When L12 Pt3Sn (+1% uniaxial strain along [111]) is calculated with AM05, the N(E) within ~0.2 eV of EF is 0.306 states/eV per atom, the average electron speed at the Fermi level is 3.076 10⁵ m/s, the strain energy is 0.997 meV per atom and the uniaxial normal stress (compression negative) is 2.121 GPa.

We ran SCAN+rVV10 on MnNiN2 (space group I-42d) and found that its N(E) within ~0.2 eV of EF is 0.725 states/eV per atom.

We ran WC on NbRuIrCu (space group Pmmm) and found that its N(E) within ~0.2 eV of EF is 0.917 states/eV per atom and its average electron speed at the Fermi level is 2.853 10⁵ m/s.

We ran MN12-SX on Hf4CN (space group Cmmm) and found that its N(E) within ~0.2 eV of EF is 0.332 states/eV per atom.

When ordered W0.5Mo0.5Ge0.5Si1.5 (space group P4mm) (+2.25% biaxial strain in the (001) plane, other dimensions held) is calculated with DFT-LDA, the N(E) within ~0.2 eV of EF is 0.118 states/eV per atom.

We ran DFT (PBEsol) on SnHg4Se2Te3 (space group R3m) (remark: doubtful) and found that its N(E) within ~0.2 eV of EF is 0.295 states/eV per atom.

We ran optPBE-vdW on Mn6Ga2C (space group Fm-3m) and found that its N(E) within ~0.2 eV of EF is 0.615 states/eV per atom, its spin polarisation of the electronic states near the Fermi level is 16.07 % and its maximum local spin moment is 1.976 μB.

We ran DFT (PBEsol) on Co3Ni3In2 (space group R3m) and found that its N(E) within ~0.2 eV of EF is 1.490 states/eV per atom, its spin polarisation of the electronic states near the Fermi level is -67.77 % and its maximum local spin moment is 1.716 μB.